With r2SCAN, we obtain for SnBiSbTe4 (C2/m, monoclinic) a mean interatomic distance between tin and its 6 nearest neighbouring atoms of 3.094 angstrom.
With LDA, we obtain for Sn3GeS6Se2 (C2/m, monoclinic) a mean interatomic distance between tin and its 6 nearest neighbouring atoms of 2.581 angstrom and a mean interatomic distance between germanium and its 6 nearest neighbouring atoms of 2.463 angstrom.
Calculations on Zn2SnGeO6 (C2/m, monoclinic) with PBEsol yield a mean interatomic distance between tin and its 6 nearest neighbouring atoms of 2.076 angstrom and a mean interatomic distance between germanium and its 6 nearest neighbouring atoms of 1.936 angstrom.
Calculations on Hf3SnS5Se2Te (Cm, monoclinic) with PBE yield a mean interatomic distance between tin and its 6 nearest neighbouring atoms of 2.693 angstrom and a mean interatomic distance between hafnium and its 6 nearest neighbouring atoms of 2.649 angstrom.
Calculations on Cs2SnPbI6 (Pmn21, orthorhombic) with PBE yield a mean interatomic distance between tin and its 6 nearest neighbouring atoms of 3.248 angstrom.
With PBE, we obtain for SnGeSi4O12 (C2, monoclinic) a mean interatomic distance between tin and its 6 nearest neighbouring atoms of 2.079 angstrom and a mean interatomic distance between germanium and its 6 nearest neighbouring atoms of 1.957 angstrom.
With r2SCAN, we obtain for W2TiSnS8 (C2/m, monoclinic) a mean interatomic distance between tin and its 6 nearest neighbouring atoms of 2.632 angstrom and a mean interatomic distance between titanium and its 6 nearest neighbouring atoms of 2.438 angstrom.
With PBEsol, we obtain for Sn3GeO8 (C2/m) a mean interatomic distance between tin and its 6 nearest neighbouring atoms of 2.064 angstrom.